Simulation summary

inverse spinel Zn2SnO4 [#74], N dopant on an O site (NO), 8i site at (0.23, 0.25, 0.0), under the growth conditions most favorable for the defect by r2SCAN with HSE06 band edges → formation energy with the Fermi level at midgap 2.79 eV
Lu2BiO2 [#139], (101) slab, terminated by half a layer of Bi, with O beneath by r2SCAN → mean of the two principal surface stresses (tension positive) 1.1 N/m